{"compound": "Ru substituting for Co at the Σ9 (221)[1-10] symmetric tilt grain boundary in fluorite CoSi2", "system": "0.79 solute atoms per nm²", "method": "DFT (r2SCAN)", "remark": "not checked against measurements", "segregation energy relative to the equivalent site in bulk CoSi₂ (negative if bound), most stable site [eV]": -0.80}